amorphous InGaZnO4 of low density (5.24 g/cm³), O atom (bonded to 2 Ga and 1 Zn; 2.24 Å from the defect) at interstitial H (charge +1; as a hydroxyl; nearest metals Ga at 2.4 Å, Zn at 2.7 Å, Zn at 2.9 Å, Zn at 2.9 Å and Ga at 3.1 Å)
functional: LAK on r2SCAN geometries
remark: such values missed their lab check; a learned potential made the glass
¹⁷O QCC (C_Q): 3.37 MHz